K3NaCr2O8 (space group P-3m1) / r2SCAN / density: 2.82 g/cm³ / energy above competing phases: -9 meV/atom / cohesive energy: 4.52 eV/atom; vs lab value: density 2.767 g/cm³ (hexagonal)
rhombohedral chromium(III) chloride (space group R-3) / r2SCAN+rVV10 / density: 2.98 g/cm³ / energy above competing phases: -302 meV/atom / cohesive energy: 3.51 eV/atom; vs lab value: CrCl3 (hexagonal): density 2.87 g/cm³ (298 K); CrCl3 (phase not stated): cohesive energy 3.19 eV per atom (heats of formation)
PbO2 (lead dioxide) (space group Pnma) / r2SCAN / density: 10.57 g/cm³ / energy above competing phases: 132 meV/atom / cohesive energy: 3.67 eV/atom; vs lab value: PbO2 (P42/mnm): density 9.3 g/cm³; PbO2 (tetragonal, P42/mnm): cohesive energy 3.3235 eV per atom (0 K)
H6MnY2 (space group Fm-3m) / r2SCAN / density: 4.77 g/cm³ / energy above competing phases: 78 meV/atom / cohesive energy: 3.39 eV/atom / states at Fermi level: 0.24 per eV per atom
Al2W3O12 (aluminum tungstate) (space group R32) / r2SCAN / density: 5.30 g/cm³ / energy above competing phases: 52 meV/atom / cohesive energy: 6.39 eV/atom; vs lab value: Al2W3O12 (Pbcn): density 5080 kg/m³
Ba2NaO (space group Cmme) / PBEsol / density: 3.07 g/cm³ / states at Fermi level: 0.51 per eV per atom
LiSmSn2 (space group Cmcm) / r2SCAN / density: 6.86 g/cm³ / energy above competing phases: 52 meV/atom / states at Fermi level: 0.29 per eV per atom
Co2Mg3Y4 (space group P2/m) / r2SCAN / density: 4.15 g/cm³ / cohesive energy: 3.55 eV/atom / states at Fermi level: 0.73 per eV per atom
La2Mn2FeGe5 (space group P4mm) / r2SCAN / density: 6.75 g/cm³ / energy above competing phases: 87 meV/atom / cohesive energy: 4.31 eV/atom / states at Fermi level: 0.39 per eV per atom
CaFeO2Cl (space group C2/m) / r2SCAN+U / density: 3.33 g/cm³ / energy above competing phases: -18 meV/atom
NNi2Ta4 (space group Fd-3m) / r2SCAN / density: 14.80 g/cm³ / energy above competing phases: -72 meV/atom / cohesive energy: 7.24 eV/atom / states at Fermi level: 0.62 per eV per atom
Sc2IrPt (space group Fm-3m) / PBE / density: 11.36 g/cm³ / energy above competing phases: 21 meV/atom / cohesive energy: 6.38 eV/atom / states at Fermi level: 0.54 per eV per atom
Ca(H2PO4)2·H2O (space group P-1) / r2SCAN+rVV10 / density: 2.29 g/cm³ / energy above competing phases: 0 meV/atom / cohesive energy: 4.66 eV/atom; vs lab value: density 2.22 g/cm³ (triclinic, 289 K)
NaLuW2O8 (sodium lutetium tungstate) (space group Cmm2), without spin polarization / r2SCAN / density: 7.79 g/cm³ / cohesive energy: 6.28 eV/atom
Y2Ni2Pb (space group Cmmm) / r2SCAN / density: 8.03 g/cm³ / energy above competing phases: 24 meV/atom / cohesive energy: 4.59 eV/atom / states at Fermi level: 0.60 per eV per atom
Li3Mo2O6Y (space group C2/m) / r2SCAN+U / density: 5.04 g/cm³ / energy above competing phases: 39 meV/atom